First-principles data

According to PBEsol, orthorhombic ZrPtSi₂ (space group Cmcm, No. 63) has a Debye temperature from elastic wave velocities of 385.9 K.
According to HISS, a (001)-oriented surface of tetragonal Hf₂TiO₆ (space group P4₂/mnm, No. 136) (t_film = 4.7 Å) has an ionisation energy of 5.6 eV.
At the r2SCAN+D3(BJ) level, a neutral Hf vacancy in HfTaSe (space group P4/nmm) (24-atom cell, from the pure elements) shows a ΔE_f of 2.8 eV.
At the PBEsol level, a (11-20)-oriented surface of rhombohedral CaAgF₃ (space group R3c, No. 161) (t_film = 5.9 Å) shows a surface energy σ of 0.4 J/m2.
At the PBEsol level, Ta substituting for Ir in NbIr (space group P4/mmm) (1 in 16) (remark: doubtful) shows a substitution energy of 1.4 eV.
At the PBEsol+DMFT level, tetragonal V₂Pt (space group I4/mmm, No. 139) shows a computed VBM–CBM gap of 0.0 eV.
At the optB88-vdW level, a thin film exposing the (100) face of AgCu₄Al₂ (approximately 8 Å thick, indexed in the unit cell of the ordered structure) shows a N(E) within ~0.2 eV of E_F of 0.325 states/eV per atom.
At the AM05 level, a (100)-oriented surface of monoclinic MnPd₁₀ (space group C2/m, No. 12) (t_film = 13.4 Å) shows a computed VBM–CBM gap of 0.0 eV.
At the PBEsol level, a (110)-oriented surface of tetragonal GaGe₂Sb (space group I-42d, No. 122) (t_film = 6.3 Å) (remark: doubtful) shows a workfunction of 4.6 eV.
At the rVV10 level, a freestanding sheet of tetragonal phosphonium bromide (PH₄Br) (space group P4/nmm, No. 129) (1-layer) shows a computed VBM–CBM gap of 4.2 eV.
At the HSE06 level, triclinic Cs₂Li₂SeS (space group P-1, No. 2) shows a computed VBM–CBM gap of 3.0 eV.
At the BEEF-vdW level, the (10-10) surface of Co5Ni (space group P-62m) (3.7 Å film) (remark: doubtful: it includes the strain energy of another functional's geometry) shows a surface energy σ of 2.6 J/m2.
According to r2SCAN, LuSc3Ni2Ga2 (space group I4mm) has a heat of formation of -0.6 eV per atom.
According to HSE06, a (100)-oriented surface of orthorhombic HfRuSi (space group Pnma, No. 62) (t_film = 15.9 Å) has a N(E) within ~0.2 eV of E_F of 0.341 states/eV per atom.
At the PBEsol level, a neutral vacancy on the nitrogen sublattice (V_N) (site 1 of 4) in monoclinic Sc₇AlN₈ (space group P2/m, No. 10) (pure-element reservoirs, 32-atom supercell) shows a ΔE_f of 3.7 eV.
According to r2SCAN, tetragonal CaMgLaAg (space group P4mm, No. 99) has a unit cell dimension a of 3.834 Å, a cell length c of 7.825 Å, a density of 4.493 g/cc, an average nearest-neighbor distance ⟨d_NN⟩ of 3.291 Å and a shortest interatomic distance of 3.238 Å.
According to TM, a bismuth-on-selenium substitution (Bi_Se) (site 3 of 7) in rhombohedral Cd₅Zn₂Se₇ (space group R3m, No. 160) (1 in every 21 substituted) (remark: doubtful: it includes the strain energy of another functional's geometry) has a substitution energy of 2.5 eV.
At the r2SCAN level, monoclinic CaRu₂Ga₅ (space group C2/m, No. 12) shows a N(E) within ~0.4 eV of E_F of 0.437 states/eV per atom.
At the PET-OMAD-S+D3(BJ) (machine-learned potential) level, Zn2CdBeS2Te2 (space group Pm) shows a ΔH_mix relative to Cd₃BeS₂Te₂ (Pm) and Zn₃BeS₂Te₂ (Pm) of -2.081 meV per atom.
According to PET-OMat-S (machine-learned potential), trigonal PdFeTe₂ (space group P-3m1, No. 164) has a lowest optical-branch frequency at the BZ center (negative for an imaginary mode) of 70.95 cm⁻¹.
At the mBEEF level, an oxygen-on-nitrogen substitution (O_N) (site 5 of 8) in rhombohedral Hf₃Zr₂V₃N₈ (space group R3m, No. 160) (dopant: O, 4.17%) shows a N(E) within ~0.4 eV of E_F of 0.449 states/eV per atom, an electron spin polarization in an energy window around E_F of 34.37 % and a largest local magnetic moment (spin contribution) of 1.970 Bohr magnetons.
According to BEEF-vdW, rhombohedral Ti₅V₂C₃ (space group R-3m, No. 166) has a N(E) within ~0.4 eV of E_F of 0.876 states/eV per atom.
At the HSE06 level, a (010)-oriented surface of monoclinic Sr₂PtI (space group P2₁/m, No. 11) (t_film = 8.9 Å) shows a workfunction of 2.4 eV.
According to PET-MAD-S 1.6 (machine-learned potential), a neutral Zn-on-As antisite in ZnAs2 (space group I4122) (24-atom cell, Zn-rich) has a ΔE_f of 1.3 eV.
At the PBEsol level, monoclinic CsNaCdO₂ (space group C2/c, No. 15) shows an average high-frequency dielectric constant of 4.072 and a directionally averaged long-wavelength refractive index of 2.018.
According to LDA (VWN), V substituting for Cu (site 2 of 2) in Cu3AsSe4 (space group I-42m) (16.7% V) has a N(E) within ~0.4 eV of E_F of 0.353 states/eV per atom.
According to HSE06, a (11-20)-oriented surface of trigonal RbMgCrF₆ (space group P312, No. 149) (t_film = 5.2 Å) has an electron affinity of 3.6 eV.
At the r2SCAN level, a neutral vacancy on the gold sublattice (V_Au) in trigonal Mg₄Au₂Ag₃ (space group P-3m1, No. 164) (supercell of 36 atoms) shows a N(E) within ~0.4 eV of E_F of 0.274 states/eV per atom.
According to PBEsol, a lead-on-indium substitution (Pb_In) in tetragonal indium monoxide (InO) (space group I4/mmm, No. 139) (dopant: Pb, 10%) (remark: doubtful: the moment doesn't fit the electron count, so bands are partly filled on this k-mesh) has a computed largest spacing between adjacent energy levels near the Fermi level of 0.752 eV and a computed gap between the highest occupied and lowest unoccupied levels of 0.000 eV.
At the r2SCAN level, the (10-10) surface of TiMoSi (space group P-62m) (5.9 Å film) shows a surface energy σ of 2.5 J/m2.
At the PBEsol level, tetragonal Sr₂MgIn₂ (space group P4/mbm, No. 127) shows a K_0 of 31 GPa.
According to AM05, rhombohedral Ba₂Mg₃Al (space group R-3m, No. 166) has a N(E) within ~0.4 eV of E_F of 0.798 states/eV per atom.